First-principles data

| formula | case | method | remark | +1/0 CTL referenced to the 4H-SiC VBM [eV] | +1/0 transition level below the CBM of 4H-SiC [eV] | defect level (+1/0) above EV of a-SiO2 [eV] | (+1/0) charge transition level below the CBM of amorphous SiO2 [eV] | 0/-1 CTL referenced to the 4H-SiC VBM [eV] | 0/-1 transition level below the CBM of 4H-SiC [eV] |
|---|---|---|---|---|---|---|---|---|---|
| H_i near the SiO2/4H-SiC interface, polar (0001) and (000-1) faces | 7.0 Å into the 4H-SiC from interface 2, the C face, (000-1), of 4H-SiC against SiO2, bonded to 1 C + 1 Si at charge +1, bonded to 4 Si at charge -1 | HSE | one site in one model; a metastable level; this method missed its lab check | 2.49 | 0.65 | 4.95 | 2.52 | 1.10 | 2.03 |